First-principles data

We ran r2SCAN+U on TlFe(SO4)2 in R-3, No. 148 and found that its ab-plane hole mass is 6.0 m0 and its hole eff. mass (c direction) is 7.0 m0.
When K2PbSnO4 in Pmn21, No. 31 is calculated with DFT-r2SCAN, the hole eff. mass (a direction) is 0.35 m0, the mh* (∥ b) is 12 m0 and the hole eff. mass (c direction) is 33 m0.
We ran r2SCAN+rVV10 on MnSbSe2Cl in C2/m, No. 12 and found that its mh* (∥ b) is 1.7 m0, its effective hole mass mh along the reciprocal axis a* is 1.7 m0 and its hole eff. mass (c direction) is 9.9 m0.
We ran r2SCAN+rVV10 on LuOAt in P4/nmm, No. 129 and found that its ab-plane hole mass is 0.35 m0 and its hole eff. mass (c direction) is 7.0 m0.
We ran r2SCAN+U+rVV10 on CsTlV2Br8 in R-3 and found that its ab-plane hole mass is 3.0 m0 and its hole eff. mass (c direction) is 9.7 m0.
We ran r2SCAN+rVV10 on C8H5Cl2NO2S4 in P-1, No. 2 and found that its m* of holes at 17° from the c-axis is 1.7 m0, its hole effective mass along a direction 2° from [110] is 7.1 m0 and its hole effective mass along a direction 18° from [1−10] is 8.4 m0.
When CaFeSbO5 in C2/c, No. 15 is calculated with r2SCAN+U, the hole eff. mass (19° from ab-plane normal) is 1.7 m0, the m* of holes at 19° from the a-axis is 5.2 m0 and the mh* (∥ b) is 10 m0.
When Na2ScTiS4 in P2/m is calculated with DFT-r2SCAN, the mh* (∥ b) is 1.1 m0, the hole eff. mass (c direction) is 5.0 m0 and the effective hole mass mh along the reciprocal axis a* is 40 m0.
When C26H8F2N4S4 in P-1, No. 2 is calculated with r2SCAN+rVV10, the m* of holes at 8° from the c-axis is 3.0 m0, the hole effective mass mh* at 23° from [010] is 21 m0 and the hole effective mass at 16 degrees from the direction perpendicular to the bc plane is 42 m0.
When Li2PdI6 in P-31m, No. 162 is calculated with r2SCAN+rVV10, the ab-plane hole mass is 1.4 m0 and the hole eff. mass (c direction) is 3.6 m0.
When MnS2 in R-3m is calculated with r2SCAN+rVV10, the ab-plane hole mass is 1.4 m0 and the hole eff. mass (c direction) is 1.3 m0.
When LiTlNpCl5 in C2/c, No. 15 is calculated with r2SCAN+rVV10, the mh* (∥ b) is 18 m0 and the hole eff. mass (a direction) is 33 m0.